Task: estimate the r2SCAN+rVV10 result for perovskite SrHfO3 with 1 Bi for Sr and 1 Na for Sr in 8 formula units (lowest arrangement found, stress-free, space group P1) (remark: not checked against measurements; functionals give different space groups).
Answer: effective coordination number of Bi 5.4, largest displacement of Bi from its ideal site 0.38 Å, mean bond length of Na 2.597 Å, shortest bond of Na 2.391 Å, effective coordination number of Na 5.7 and largest displacement of Na from its ideal site 0.13 Å